First-principles data

| compound | symmetry | case | method | result |
|---|---|---|---|---|
| CuPdSrGe2 | I-4m2 | external pressure of 8 GPa | HSE | lowest optical phonon at the zone centre (negative if imaginary) 58.59 cm⁻¹ |
| LuInOSe2 | P4/nmm | - | r²SCAN | bulk modulus 81 GPa |